wurtzite GaN (P63mc), B on Ga's site next to interstitial Ga, charge 0, Cs symmetry, local vibrational mode: the highest of 4, mainly a stretch of N-B
functional: r2SCAN meta-GGA
fraction of the mode's kinetic energy localized on the defect's B atom: 0.58
mode kinetic energy fraction on N at 1.32 Å from the defect's B: 0.42
inclination to the c axis of the motion of the boron atom in the defect: 45 °

zinc-blende InP (F-43m), Be on In's site next to a vacancy of P, charge 0, Cs symmetry, local vibrational mode: the 3rd highest of 9
functional: r2SCAN meta-GGA
remark: less sure, as it changed much with one k-point; may lie within the host's longitudinal optical band
maximum kinetic energy distribution (KED) fraction among the 3 phosphorus atoms 2.17 Å from the defect's beryllium: 0.13
fraction of the mode's kinetic energy on a P atom 2.17 Å from the defect's Be atom (2nd largest fraction among 3 such atoms): 0.12
mode KE fraction on one P at 2.17 Å from defect Be (3rd highest of 3 values): 0.12
fraction of the mode's kinetic energy localized on the defect's Be atom: 0.11
modal KE fraction (nearby P, maximum of 3 values): 0.09
squared amplitude of the normalised mass-weighted eigenvector on a nearby P atom (2nd largest value among 3 such atoms): 0.07

wurtzite aluminium nitride, nearest-neighbor C_N–H_i pair, charge +4, C1 symmetry, local vibrational mode: the 4th highest of 4, mainly a stretch of N-C
functional: r2SCAN meta-GGA
remark: the structure may be metastable in r2SCAN; may lie within the host's longitudinal optical band
fraction of the mode's kinetic energy localized on the defect's C atom: 0.48
mode kinetic energy fraction on N at 1.50 Å from the defect's C: 0.34
mode kinetic energy fraction on Al at 1.90 Å from the defect's C: 0.04
inclination to the c axis of the motion of the carbon atom in the defect: 17 °

4H-carborundum, S_Si defect, 4H polytype, charge 0, Cs symmetry, local vibrational mode: the highest of 4 found about its light atoms, mostly of atoms other than the defect's S, in a phonon gap
functional: r2SCAN meta-GGA
mode KE fraction on one nearby C: 0.27
maximum kinetic energy distribution (KED) fraction among the 3 carbon atoms 1.81 Å from the defect's sulfur: 0.20
fraction of the mode's kinetic energy on a C atom 1.81 Å from the defect's S atom (2nd largest fraction among 3 such atoms): 0.14
mode KE fraction on one C at 1.81 Å from defect S (3rd highest of 3 values): 0.07
fraction of the mode's kinetic energy localized on the defect's S atom: 0.04